Calculated properties

ZrHfGe2Sb2 (P4mm), lattice parameters set to ZrNbGe2Sb2 values by r2SCAN → room-temperature resistivity 19 μΩ-cm